r2SCAN+rVV10 predicts that monoclinic ordered Al0.25Ga0.75SnTe (Pm) has a unit cell dimension a of 7.437 Å, a b of 4.295 Å, a c-axis lattice parameter of 12.36 Å, a density of 5.244 g/cm³, an average nearest-neighbor distance of 2.652 Å and a conventional unit-cell parameter β of 101.6 °.

DFT (r2SCAN) gives rhombohedral ordered Ga0.8Al0.2P (R3m) ((0001) plane strained biaxially by +2.4%) a unit cell dimension a of 3.946 Å, a c-axis lattice parameter of 46.77 Å, a density of 3.639 g/cm³, an average nearest-neighbor distance of 2.365 Å, a d_min(Al–first shell) of 2.367 Å and a maximum distance from Al to its first-shell neighbors of 2.397 Å.